Computed values

* RhCo3Ag3Cu in P-4m2: r2SCAN (remark: doubtful: it relaxed to a cell whose proportions differ from the given one's by over 8%) E_f 0.30 eV/atom
* Mn2RuPd6 in Fmmm, #69: r2SCAN (remark: doubtful) calculated VBM–CBM gap 0.00 eV
* FeCoRuGe in P3m1, #156, P3m1 order with 33% unlike pairs: r2SCAN E_f -0.21 eV/atom
* NaTi2PbO6 in C2/c, #15: MACE-MPA-0 (machine-learned potential) K0 60 GPa
* CoAu2Ni3Si6 in P4mm: MACE-MPA-0 (machine-learned potential) (remark: doubtful: it relaxed to a cell whose proportions differ from the given one's by over 8%) lowest ω_opt(Γ) (< 0 if imaginary) 24.24 1/cm
* Hf3Cu2AgS8 in R-3m, #166: HSE06 volume 20.4 Å³ per atom
* Zn2SnPbAs2Sb2 in P1, #1: r2SCAN E_f -0.09 eV/atom
* MgIn2Se2Te2 in C2, #5: SevenNet-0 (machine-learned potential) (remark: without LO-TO splitting) top zone-centre optical mode 243 1/cm
* LaCoSn4 in Cmcm, #63: WC mean density of states in a window of roughly ±0.4 eV centred on EF 0.623 states/eV per atom
* Pb2CdNSb in P4/mmm: PBEsol volume 23.4 Å³ per atom
* Zn4SiGe3O12 in Cm: r²SCANh calculated VBM–CBM gap 4.32 eV
* Sc2CrCo3 in R-3m, #166: AM05 mean density of states in a window of roughly ±0.2 eV centred on EF 0.828 states/eV per atom
* YCu2AlCd in I4mm, #107, at 5 GPa: r2SCAN mean density of states in a window of roughly ±0.2 eV centred on EF 0.564 states/eV per atom
* TiGeO4 in I41/amd, #141, on the lattice of ZrGeO4: PBEsol (remark: doubtful) shear sound speed (polycrystalline) 3.404 km/s, Debye characteristic temperature from elastic data 497.6 K
* ordered Ga0.8Al0.2P0.4As0.6 in Imm2, #44, +2.4% biaxial strain in the (010) plane, other dimensions held: PBEsol strong-absorption onset (α = 10 μm⁻¹) 1.899 eV, R(589 nm) 39.35 %, optical constant n at 589 nm 4.255, optical constant n at 193 nm 1.089, 193 nm extinction coefficient 2.547
* SrPbO3 in Pm-3m, #221: MACE-MPA-0 (machine-learned potential) K0 111 GPa
* KBaP in F-43m, -1.2% biaxial strain in the (110) plane: QSGW calculated VBM–CBM gap 2.31 eV
* sulvanite-type Cu3VSe4, started as Cmm2: HSE06 calculated smallest valence-to-conduction band gap at the same k-point 2.064 eV
* L12 Pt3Al, +1.6% biaxial strain in the (110) plane: HSE06 mean density of states in a window of roughly ±0.2 eV centred on EF 0.499 states/eV per atom, average Fermi velocity 5.357 10⁵ m/s, E_strained − E_unstrained 9.424 meV atom⁻¹, average in-plane stress (tensile positive) 6.442 GPa
* ordered Cd0.8Zn0.2S in R3m, #160, +2.4% biaxial strain in the (0001) plane: PBEsol calculated VBM–CBM gap 1.01 eV
* CoAg in R-3m, #166, +1.6% biaxial strain in the (0001) plane, other dimensions held: LDA orbital moment m_orb of the most strongly magnetic element 0.096 μB, E_strained − E_unstrained 8.830 meV atom⁻¹, average in-plane stress (tensile positive) 6.380 GPa
* PbZnS2O8 in P-3, #147, on the lattice of BaZnS2O8: HSE06 calculated VBM–CBM gap 5.91 eV
* Hf2MnS4 in C2/m: PBEsol mean density of states in a window of roughly ±0.2 eV centred on EF 0.374 states/eV per atom, spin polarisation in the vicinity of the Fermi level -18.58 %, maximum local spin moment 3.510 μB
* Zr2W3Ni in C2, #5, at 8 GPa: SCAN+rVV10 mean density of states in a window of roughly ±0.2 eV centred on EF 0.913 states/eV per atom
* LaCN2Cl in P21/m, -3.6% biaxial strain in the (001) plane, other dimensions held: vdW-DF CBM effective mass 1.71 m_0
* ordered NaBr0.5I0.5 in R-3m, #166, P2/m order with 50% unlike pairs: PBEsol total-energy difference E − E(ordered R-3m) -0.002 meV atom⁻¹
* MgHg2S3 in Cm, Imm2 order: SCAN+rVV10 total-energy difference E − E(ordered Cc) 0.096 meV atom⁻¹
* La8IrRuZn6 in Cmmm: PBEsol mean density of states in a window of roughly ±0.4 eV centred on EF 0.783 states/eV per atom
* C6H3Cl3 in C2/c, -2.4% biaxial strain in the (001) plane: LDA calculated VBM–CBM gap 3.61 eV
* Sc5InTe4 in I4/m, at 0.5 GPa: r2SCAN a 9.310 Å, unit-cell edge length c 5.869 Å, ρ_calc 5.548 g/cc, mean nearest-neighbour distance 2.890 Å, average distance from the In site to its 6 nearest neighbors 2.873 Å
* Y2S2Te in P-3m1, #164: PBEsol static dielectric constant ε0 16.9
* Mo4NiGaS8 in F-43m, #216, on the lattice of Cr4NiGaS8: TM mean density of states in a window of roughly ±0.4 eV centred on EF 0.451 states/eV per atom